formula, symmetry, system, functional, remark, isotropic hyperfine interaction with the ²⁹Si nucleus [MHz], anisotropic part b of the silicon-29 hyperfine interaction (where A∥ = a + 2b) [MHz]
4H-silicon carbide, "P63mc, No. 186", "substitutional Mg on the Si site paired with substitutional B on the C site, 4H polytype, charge 0, spin 1/2, on the hexagonal site of Si and the quasi-cubic site of C, about C1 symmetry, nucleus: Si with 4 C at 1.86 to 1.89 Å, 1.86 Å from the atom with the most spin, the higher in isotropic coupling's size of 2 such", DD-PBE0 on HSE06 geometries, this charge is never the stable one; the isotropic part lacks core polarization, 23.1, -0.93
silicon (Si), -, "substitutional In paired with substitutional Au, charge 0, spin 1, about C3v symmetry, nucleus: Si with 3 Si at 2.34 to 2.36 Å and 1 Au at 2.40 Å, 2.4 Å from the atom with the most spin, mean of 3 alike", r2SCAN on HSE06 geometries, the ground state is unsure; the isotropic part lacks core polarization, -37.4, -13.7